- alpha-alumina (space group No. 167), complex of Y incorporated on the Al sublattice and Ga incorporated on the Al sublattice (Y<sub>Al</sub>–Ga<sub>Al</sub>), charge -1, spin 1/2, about C1 symmetry, nucleus: O with 3 Al at 1.84 to 1.94 Å and 1 Ga at 1.94 Å, 1.94 Å from the atom with the most spin: DD-PBE0 on HSE06 geometries (remark: this charge is never the stable one) Fermi contact hyperfine coupling a<sub>iso</sub> of ¹⁷O -124 MHz, A<sub>dip</sub>(¹⁷O) (A∥ = A<sub>iso</sub> + 2A_dip) -12.0 MHz, eQV_zz/h at the ¹⁷O nucleus 1.85 MHz, net spin within the atom's Voronoi cell 0.079 electrons
- cubic yttrium oxide (space group No. 206), Cu incorporated on the Y sublattice (Cu<sub>Y</sub>), charge +2, spin 1, on the Y site with 6 O at a mean 2.28 Å, about C1 symmetry, nucleus: O with 4 Y at 2.24 to 2.33 Å, 2.8 Å from the atom with the most spin: r²SCAN on HSE06 geometries (remark: a lower, rearranged state exists; in a test radical the isotropic part was over 25% off the all-electron value) Fermi contact hyperfine coupling a<sub>iso</sub> of ¹⁷O -4.17 MHz, A<sub>dip</sub>(¹⁷O) (A∥ = A<sub>iso</sub> + 2A_dip) -5.29 MHz
- monoclinic HfO2 (space group P21/c), N on O's site next to Ti on Hf's site, charge +2, spin 1/2, on the O site with 3 Hf at a mean 2.08 Å, about C1 symmetry, nucleus: O with 1 Ti at 1.93 Å and 2 Hf at 2.13 to 2.20 Å, 2.46 Å from the atom with the most spin: PBEsol on HSE06 geometries Fermi contact hyperfine coupling a<sub>iso</sub> of ¹⁷O -9.48 MHz, A<sub>dip</sub>(¹⁷O) (A∥ = A<sub>iso</sub> + 2A_dip) -11.7 MHz, eQV_zz/h at the ¹⁷O nucleus -1.40 MHz, net spin within the atom's Voronoi cell 0.077 electrons
- rutile SnO2 (space group P42/mnm), Ni on Sn's site, charge +1, spin 1/2, about C2v symmetry, nucleus: O with 1 Ni at 1.85 Å and 2 Sn at 2.11 Å, 3.78 Å from the atom with the most spin: PBEsol on HSE06 geometries Fermi contact hyperfine coupling a<sub>iso</sub> of ¹⁷O 0.00 MHz, A<sub>dip</sub>(¹⁷O) (A∥ = A<sub>iso</sub> + 2A_dip) 7.05 MHz, net spin within the atom's Voronoi cell 0.070 electrons
- rutile germanium dioxide, Ir incorporated on the Ge sublattice (Ir<sub>Ge</sub>), charge +1, spin 1, about D2h symmetry, nucleus: O with 3 Ge at 1.88 to 1.92 Å, 3.46 Å from the atom with the most spin, mean of 4 alike: PBEsol on HSE06 geometries Fermi contact hyperfine coupling a<sub>iso</sub> of ¹⁷O -2.54 MHz, A<sub>dip</sub>(¹⁷O) (A∥ = A<sub>iso</sub> + 2A_dip) -0.48 MHz, eQV_zz/h at the ¹⁷O nucleus 7.83 MHz, net spin within the atom's Voronoi cell 0.007 electrons
- baddeleyite (zirconia), complex of Nb incorporated on the Zr sublattice and F incorporated on the O sublattice (Nb<sub>Zr</sub>–F<sub>O</sub>), charge +1, spin 1/2, on the O site with 3 Zr at a mean 2.09 Å, about C1 symmetry, nucleus: O with 1 Nb at 1.99 Å and 2 Zr at 2.11 to 2.18 Å, 1.99 Å from the atom with the most spin: DD-PBE0 on HSE06 geometries Fermi contact hyperfine coupling a<sub>iso</sub> of ¹⁷O 3.01 MHz, A<sub>dip</sub>(¹⁷O) (A∥ = A<sub>iso</sub> + 2A_dip) -2.31 MHz, eQV_zz/h at the ¹⁷O nucleus -1.53 MHz, net spin within the atom's Voronoi cell 0.019 electrons
- ordered Hf<sub>0.5</sub>Zr<sub>0.5</sub>O<sub>2</sub> (space group No. 7), complex of Ta incorporated on the Hf sublattice and Sr incorporated on the Hf sublattice (Ta<sub>Hf</sub>–Sr<sub>Hf</sub>), polar orthorhombic phase, Hf and Zr in alternate (001) planes, charge -2, spin 1/2, about C1 symmetry, nucleus: O with 1 Ta at 2.02 Å, 2 Zr at 2.09 to 2.19 Å and 1 Sr at 2.48 Å, 2.02 Å from the atom with the most spin: PBEsol on HSE06 geometries Fermi contact hyperfine coupling a<sub>iso</sub> of ¹⁷O 2.62 MHz, A<sub>dip</sub>(¹⁷O) (A∥ = A<sub>iso</sub> + 2A_dip) -1.83 MHz, eQV_zz/h at the ¹⁷O nucleus 1.25 MHz, net spin within the atom's Voronoi cell 0.021 electrons
- hafnon (hafnium silicate), Sc incorporated on the Hf sublattice (Sc<sub>Hf</sub>), charge 0, spin 1/2, about C1 symmetry, nucleus: O with 1 Si at 1.65 Å and 2 Hf at 2.18 to 2.27 Å, 2.45 Å from the atom with the most spin: PBEsol on HSE06 geometries (remark: a lower, rearranged state exists) Fermi contact hyperfine coupling a<sub>iso</sub> of ¹⁷O -17.7 MHz, A<sub>dip</sub>(¹⁷O) (A∥ = A<sub>iso</sub> + 2A_dip) -28.6 MHz, eQV_zz/h at the ¹⁷O nucleus 2.36 MHz, net spin within the atom's Voronoi cell 0.181 electrons
- hexagonal lanthanum oxide, C incorporated on the O sublattice (C<sub>O</sub>), charge 0, spin 1, on the O site with 6 La at a mean 2.73 Å, about C2h symmetry, nucleus: O with 4 La at 2.36 to 2.43 Å, 4.6 Å from the atom with the most spin, mean of 4 alike: DD-PBE0 on HSE06 geometries Fermi contact hyperfine coupling a<sub>iso</sub> of ¹⁷O -0.45 MHz, A<sub>dip</sub>(¹⁷O) (A∥ = A<sub>iso</sub> + 2A_dip) -0.24 MHz, eQV_zz/h at the ¹⁷O nucleus -0.48 MHz, net spin within the atom's Voronoi cell 0.003 electrons
- alpha-quartz silica, Os incorporated on the Si sublattice (Os<sub>Si</sub>), charge -1, spin 3/2, about C2 symmetry, nucleus: O with 2 Si at 1.61 to 1.63 Å, 3.47 Å from the atom with the most spin, mean of 2 alike: HSE06 Fermi contact hyperfine coupling a<sub>iso</sub> of ¹⁷O 0.64 MHz, A<sub>dip</sub>(¹⁷O) (A∥ = A<sub>iso</sub> + 2A_dip) -0.21 MHz, eQV_zz/h at the ¹⁷O nucleus -5.79 MHz, quadrupole asymmetry parameter 0.16, net spin within the atom's Voronoi cell 0.000 electrons
- MgO (space group Fm-3m), Zr on Mg's site, charge +1, spin 1/2, about D4h symmetry, nucleus: O with 1 Zr at 2.10 Å and 5 Mg at 2.13 to 2.17 Å, 2.1 Å from the atom with the most spin, mean of 2 alike: DD-PBE0 on HSE06 geometries Fermi contact hyperfine coupling a<sub>iso</sub> of ¹⁷O 2.05 MHz, A<sub>dip</sub>(¹⁷O) (A∥ = A<sub>iso</sub> + 2A_dip) -0.65 MHz, eQV_zz/h at the ¹⁷O nucleus 1.04 MHz, net spin within the atom's Voronoi cell 0.003 electrons
- bixbyite indium oxide (space group No. 206), complex of Zr incorporated on the In sublattice and Zn incorporated on the In sublattice (Zr<sub>In</sub>–Zn<sub>In</sub>), charge +1, spin 1/2, on the In site with 6 O at a mean 2.19 Å and the In site with 6 O at a mean 2.19 Å, about C1 symmetry, nucleus: O with 4 In at 2.15 to 2.27 Å, 2.66 Å from the atom with the most spin: DD-PBE0 on HSE06 geometries Fermi contact hyperfine coupling a<sub>iso</sub> of ¹⁷O -12.1 MHz, A<sub>dip</sub>(¹⁷O) (A∥ = A<sub>iso</sub> + 2A_dip) -15.0 MHz, eQV_zz/h at the ¹⁷O nucleus -1.20 MHz, net spin within the atom's Voronoi cell 0.084 electrons
- tetragonal ZrSiO<sub>4</sub> (zirconium silicate) (space group No. 141), complex of Y incorporated on the Zr sublattice and Y incorporated on the Zr sublattice (Y<sub>Zr</sub>–Y<sub>Zr</sub>), charge -1, spin 1/2, about Cs symmetry, nucleus: O with 1 Si at 1.60 Å and 2 Zr at 2.15 to 2.30 Å, 2.65 Å from the atom with the most spin, mean of 2 alike: HSE06 Fermi contact hyperfine coupling a<sub>iso</sub> of ¹⁷O -2.79 MHz, A<sub>dip</sub>(¹⁷O) (A∥ = A<sub>iso</sub> + 2A_dip) -8.69 MHz, net spin within the atom's Voronoi cell 0.047 electrons, site-projected net spin of s character (PAW sphere) 0.001 electrons, p contribution to the site's PAW-sphere spin magnetisation 0.043 electrons
- anatase TiO2 (space group I41/amd), Co on Ti's site, charge +1, spin 1, about Cs symmetry, nucleus: O with 1 Co at 1.77 Å and 2 Ti at 2.01 Å, 1.77 Å from the atom with the most spin: DD-PBE0 on HSE06 geometries (remark: a lower, rearranged state exists) Fermi contact hyperfine coupling a<sub>iso</sub> of ¹⁷O -6.33 MHz, A<sub>dip</sub>(¹⁷O) (A∥ = A<sub>iso</sub> + 2A_dip) -16.1 MHz, eQV_zz/h at the ¹⁷O nucleus -4.54 MHz, net spin within the atom's Voronoi cell 0.161 electrons
- monoclinic gallium oxide, complex of Ti incorporated on the Ga sublattice and Ca incorporated on the Ga sublattice (Ti<sub>Ga</sub>–Ca<sub>Ga</sub>), charge +1, spin 1/2, on the Ga site with 6 O at a mean 2.00 Å and the Ga site with 6 O at a mean 2.00 Å, about C1 symmetry, nucleus: O with 3 Ga at 1.86 to 1.95 Å, 2.76 Å from the atom with the most spin: DD-PBE0 on HSE06 geometries Fermi contact hyperfine coupling a<sub>iso</sub> of ¹⁷O -8.27 MHz, A<sub>dip</sub>(¹⁷O) (A∥ = A<sub>iso</sub> + 2A_dip) -7.13 MHz, eQV_zz/h at the ¹⁷O nucleus 6.72 MHz, net spin within the atom's Voronoi cell 0.038 electrons
- c-boron nitride, complex of a B monovacancy and O incorporated on the N sublattice (V<sub>B</sub>–O<sub>N</sub>), charge 0, spin 1, about C3v symmetry, nucleus: O with 3 B at 1.53 Å, part of the defect, 2.8 Å from the atom with the most spin: r²SCAN on HSE06 geometries (remark: in a test radical the isotropic part was over 25% off the all-electron value) Fermi contact hyperfine coupling a<sub>iso</sub> of ¹⁷O 2.84 MHz, A<sub>dip</sub>(¹⁷O) (A∥ = A<sub>iso</sub> + 2A_dip) 0.06 MHz